According to r2SCANh, monoclinic Sn8Nb7O24(PO4) [No. 8] has a calculated band gap of 2.56 eV.

According to PBEsol, tetragonal LaRuGe [No. 129] (compare: mixture) has a volume in PBEsol of 21.40 Å³ per atom and a formation energy in PBEsol of -0.690 eV per atom.